DFT results

PBE+D3(BJ) run on TiMoS4 (space group P-6m2, hexagonal), at 4 GPa finished: volume strain ε_V = -6.333 %
HSE06@PBE run on LiBiSn2O6 (space group R3, rhombohedral), at 4 GPa finished: calculated band gap = 3.21 eV